| formula | space group | theory | real part of the dielectric function at 633 nm | Im(ε) at 633 nm |
|---|---|---|---|---|
| Sr2Ir4InGe3 | P-4m2 | r2SCAN | -2.1 | 18 |